[DFT (PBEsol)] hydroxylated α-cristobalite SiO2(101) (single silanols, 4.9 OH/nm²), band of the O-H stretch of weakly hydrogen-bonded OH bonded to Si (the higher in wavenumber of 2 such; 2 modes per cell) at the reacting site after the step O-SiMe3* + AlCl3 → O-AlCl2* + SiMe3Cl (earlier: SiMe3(NMe2) binds at O-H and loses NMe2 as HNMe2), computational cell 1.6 nm² in area (remark: not checked against measurements; the product may have lower forms): per-cell infrared absorption intensity for light polarized normal to the surface = 9.1 km/mol